## yttrium iridate (Fd-3m, No. 227), Sb_Ir, sublattice concentration 1/8
vdW-DF3-opt1 results
remark: doubtful: it includes the strain energy of another functional's geometry
energy of substitution: -1.62 eV

## Sn3SeTe2 (P-3m1, No. 164), (11-20) face, 8.7 Å thick
N12-SX results
calculated smallest direct gap: 1.198 eV

## Sc6Si2Te3Se (P-1), neutral Te vacancy (site 2 of 2), 36-atom cell
rev-vdW-DF2 results
electronic DOS in a window of about ±0.4 eV centered on the Fermi energy: 0.463 states/eV per atom

## Ag3Cu2 (I4/mmm)
MACE-MPA-0 (machine-learned potential) results
remark: without LO-TO splitting
highest phonon wavenumber at q = 0 (without LO–TO splitting): 190 cm-1

## Li2MgCoF6 (R3, No. 146)
r²SCAN results
unit-cell parameter a: 5.049 angstrom
unit-cell edge length c: 13.70 angstrom

## SrGa2Al6 (P4/mmm, No. 123), V_Al (q = 0) (site 3 of 3), 36 atoms per supercell
HSE06 results
remark: doubtful
electronic DOS in a window of about ±0.4 eV centered on the Fermi energy: 0.334 states/eV per atom

## YNiCuSi2 (I-4m2), (100) surface, 7.9 Å film
PBEsol results
electronic DOS in a window of about ±0.2 eV centered on the Fermi energy: 0.632 states/eV per atom

## BiGaO3 (P21/c), (001) surface, 7.5 Å film
HSE06 results
calculated smallest direct gap: 4.412 eV

## BaIrNiSi2 (I-4m2, No. 119), Pt_Ni, sublattice concentration 1/5
LDA results
remark: doubtful: it includes the strain energy of another functional's geometry
energy of substitution: -0.75 eV

## CoGa4Al (I4/mcm), neutral Co vacancy, 24-atom cell
r²SCAN results
electronic DOS in a window of about ±0.4 eV centered on the Fermi energy: 0.340 states/eV per atom

## Ru2RhPt (P4mm)
PET-MAD-S 1.6 (machine-learned potential) results
E_f: 0.01 eV/atom

## MoReS3Te (Pmn21), sheet, 1 layer
r2SCAN+D3(BJ) results
mean NN distance: 2.448 angstrom
thickness between the outermost atoms: 3.519 angstrom
unit-cell parameter a: 3.208 angstrom
b: 5.597 angstrom

## Sc2ZrAl6 (P6/mmm), (10-10) surface, 6.6 Å film
r2SCAN+rVV10 results
electronic DOS in a window of about ±0.2 eV centered on the Fermi energy: 0.550 states/eV per atom

## Hf2Ir2Co2InGa (P-4m2), neutral Co-on-Ga antisite, 32-atom cell
PBEsol results
average outward breathing displacement of the defect's nearest neighbours: -0.009 angstrom
largest displacement of a host atom: 0.028 angstrom

## Ga3As2Sb (P31m, No. 157), (10-10) face, 12.3 Å thick
rSCAN results
conduction band minimum below the vacuum level: 3.93 eV

## PdAg5 (Cmmm, No. 65)
r²SCAN results
E_f: -0.05 eV/atom

## BaCuSnSb (Cmcm)
r²SCAN results
V/N: 27.5 Å3/atom

## NbW2MoS8 (Pm, No. 6), freestanding sheet, N = 2 layers
rVV10 results
work function: 5.96 eV

## SrIrZnSn (R3m, No. 160), (11-20) face, 8.8 Å thick
optB86b-vdW results
work function: 3.88 eV

## Ti2GaC (R-3m, No. 166), (11-20) face, 4.6 Å thick
HSE06 results
electronic DOS in a window of about ±0.2 eV centered on the Fermi energy: 0.477 states/eV per atom

## Ta3Au2 (I4/mmm)
SevenNet-l3i5 (machine-learned potential) results
bulk modulus: 183 GPa

## ordered Zr0.75Ti0.25S2, freestanding sheet
MS0 results
VBM depth below vacuum: 6.69 eV

## ordered Hf0.5Ti2.5N2O3 (Cm, No. 8), S_N (site 1 of 4), sublattice concentration 1/12
r2SCAN+D3(BJ)-ATM results
calculated largest energy gap near the Fermi level: 1.952 eV
calculated HOMO-LUMO gap: 0.000 eV

## CoPt2Ni (R-3m, No. 166)
HISS results
net spin moment: 0.91 μB/atom

## Cd5ZnS5Se (Cm), As substituting for S (site 1 of 5), 10% As
DD-PBE0 results
remark: doubtful: differences from other cells or methods may come from unequal k-meshes, smearings or other settings
calculated largest energy gap near the Fermi level: 1.113 eV

## Fe7Ni2, (0001) slab, thickness ≈ 7 Å, indexed as {111} in the underlying cubic cell, Ru substituted for the outermost Fe
LDA results
electronic DOS in a window of about ±0.2 eV centered on the Fermi energy: 1.758 states/eV per atom
spin polarisation of the electronic states near the Fermi level: 15.10 %
highest spin moment of any atom: 2.158 Bohr magnetons

## Ba4CaInAl5 (P-6m2, No. 187)
r2SCAN+SOC results
electronic DOS in a window of about ±0.4 eV centered on the Fermi energy: 0.551 states/eV per atom

## ordered CdSe0.8Te0.2 (I-4, No. 82)
bond-order (force field) results
polycrystalline shear modulus in the Voigt-Reuss-Hill approximation: 17.06 GPa
Young's modulus E in the Hill approximation: 45.62 GPa
C11: 65.54 GPa
C12: 33.05 GPa
C13: 40.08 GPa
C33: 61.91 GPa

## InBP2 (P3m1), (11-20) surface, 3.6 Å film
PBEsol results
E_surf: 0.16 J/m^2

## Sn2GeSi2 (C2/m), (001) surface, 11.5 Å film, hydrogen-capped
HSEsol results
calculated band gap: 0.94 eV

## Cd2HgZn3S6 (Pm), neutral Hg-on-Cd antisite (site 2 of 2), 24-atom cell, from the pure elements
r2SCAN+rVV10+SOC results
remark: doubtful: it includes the strain energy of another functional's geometry
energy of formation: 1.10 eV

## CaMg2Zn9 (C2/m, No. 12), Hg_Zn (site 2 of 3), sublattice concentration 1/27
LDA results
electronic DOS in a window of about ±0.4 eV centered on the Fermi energy: 0.281 states/eV per atom